Calculated properties

- monoclinic InSbS (C2/m), two-dimensional structure, 1 layer: HSE06+D3 ionization energy 5.79 eV
- Tl5Br4I (I4/mmm), (110) surface, 13.3 Å film: r²SCAN ionization energy 5.36 eV
- monoclinic Ba₃WO₆ (C2/m), (010) surface, 12.1 Å film: HSE ionization energy 5.53 eV
- Pb4SnS4Se (Cm), (010) surface, 6.3 Å film: HSE ionization energy 4.45 eV
- orthorhombic InGa₂N₂As (Imm2), (100) surface, 3.4 Å film: GGA-PBEsol ionization energy 4.33 eV
- tetragonal RbLiSe (P4/nmm), (100) surface, 20.5 Å film: HSE ionization energy 4.55 eV
- monoclinic ordered Sn₀.₂₅Ge₀.₇₅ (C2), (100) surface, 16.7 Å film, hydrogen-capped: BEEF-vdW ionization energy 4.62 eV
- tetragonal InGa₄As₂Sb₃ (I4̄m2), (100) surface, 8.5 Å film: r²SCAN ionization energy 4.69 eV
- cubic Na₂LiCoH₆ (Fm3̄m), (110) surface, 9.9 Å film: r²SCAN ionization energy 4.72 eV
- NiS₂, point defect Pt_Ni in a sheet, 1 in 8: TASK ionization energy 5.30 eV
- tetragonal Na₂TlPO₄ (I4̄2m), (100) surface, 14.1 Å film: r2SCAN+D3(BJ) ionization energy 5.95 eV
- monoclinic CsZnAs (C2/m), (010) surface, 8.3 Å film: r²SCAN ionization energy 2.47 eV
- monoclinic Ga₃NPSb (Cm), (010) surface, 7.5 Å film: DFT-LDA ionization energy 5.21 eV
- rhombohedral Pb₃Sn₂Se₅ (R3̄m), (112̄0) surface, 8.5 Å film: MVS ionization energy 4.71 eV
- rhombohedral ordered InP₀.₇₅As₀.₂₅ (R3m), (112̄0) surface, 10.5 Å film: BEEF-vdW ionization energy 5.36 eV
- orthorhombic RbBa₂TaO₅ (Immm), (100) surface, 8.1 Å film: HSE03 ionization energy 4.12 eV
- AsP, two-dimensional structure: PBEsol+D3(BJ) ionization energy 5.80 eV
- AlBNP (P3m1), (11-20) surface, 7.9 Å film: HSE ionization energy 5.63 eV
- monoclinic PdAg₂F₅ (C2/c), (110) surface, 9.6 Å film: BLYP ionization energy 5.40 eV
- hexagonal FrZnAs (P6̄m2), (112̄0) surface, 10.6 Å film: HSE ionization energy 3.46 eV
- Rb2HgGeSe4 (I-4), (100) surface, 3.9 Å film: GGA-PBEsol ionization energy 5.31 eV
- CuPt-ordered GaP₀.₅As₀.₅ (R3m), (112̄0) surface, 3.9 Å film: DFT-LDA ionization energy 5.59 eV
- hexagonal Lu₂O₂Se (P6₃/mmc), (112̄0) surface, 5.6 Å film: HSE ionization energy 5.63 eV
- triclinic CuCo₂As₂O₈ (P1̄), (001) surface, 12.4 Å film: r2SCAN+rVV10 ionization energy 6.46 eV
- monoclinic InGaTe₃ (Cc), (010) surface, 6.4 Å film: SCAN+rVV10 ionization energy 5.50 eV
- LuCuO2 (R-3m), (11-20) surface, 3.4 Å film: r²SCAN ionization energy 4.98 eV
- FrGaSSe (P-1), (110) surface, 10.6 Å film: HSE ionization energy 5.59 eV
- trigonal RbGaSbH (P3m1), (112̄0) surface, 10.9 Å film: r2SCAN+D4 ionization energy 4.11 eV
- AgCuS (Pnma), (100) surface, 15.9 Å film: r2SCAN+D3(BJ)-ATM ionization energy 3.40 eV
- monoclinic Ba₂Ti₃Se₈ (C2/m), (110) surface, 19.8 Å film: sX-LDA ionization energy 5.06 eV
- Ba3Y2O6 (I4/mmm), (101) surface, 4.3 Å film: DFT-LDA ionization energy 3.93 eV
- HfSn₂S₃Se₃, point defect Pb_Sn (next to 4 S and 2 Se) in a sheet, 25% Pb: DFT-LDA ionization energy 6.30 eV